formula, system, method, remark, "infrared intensity (per cell, field normal to the surface) [km/mol]"
"SiO2(101) (α-cristobalite, 4.9 single silanols/nm²)", "band of the skeletal bend at Mo bonded to five C and O (mixed with the skeletal bend at C bonded to Mo and O; 2 modes per cell) at the reacting site after the step Mo(CO)6 → Mo(CO)5* + CO, slab model with a cell area of 1.6 nm²", DFT (PBEsol), not checked against measurements; the product may have lower forms, 31